DFT results

With B3LYP, we obtain for CTe2 (space group Pa-3) (under 3 GPa pressure) a theoretical E_gap of 1.57 eV.